First-principles data

crystal & space group & system & method & adsorption energy of whole H2O by a learned potential, which relaxed the structures [eV] \\
\hline
Hf$_{3}$InGaN$_{2}$(001) surface & P2/m, monoclinic & - & PET-MAD & -0.49 \\
TaVO5 & P4/n & (100) surface & PET-MAD & -1.25 \\
FeCr(PO$_{4}$)$_{2}$(11-2) surface & C2/m, monoclinic & - & PET-MAD & -1.07 \\
Ti$_{3}$Nb$_{2}$N$_{6}$(0001) surface & P-3m1, trigonal & - & PET-MAD & -0.74 \\
Ag$_{13}$Ta$_{12}$N$_{11}$(0001) surface & P-6m2, hexagonal & - & PET-MAD & -0.26 \\
potarite (PdHg) & P4/mmm, tetragonal & (101) face & PET-MAD & -0.22 \\
Pd$_{29}$Tl$_{7}$(001) surface & Pmm2, orthorhombic & - & PET-MAD & -0.49 \\
Rh$_{5}$AgSn$_{2}$(102) surface & I4$_{1}$/amd, tetragonal & - & PET-MAD & -0.40 \\
Ru$_{3}$Rh(001) surface & C2/m, monoclinic & - & PET-MAD & -0.49 \\
Co$_{4}$Al$_{2}$CAs(001) surface & P4mm, tetragonal & - & PET-MAD & -0.07 \\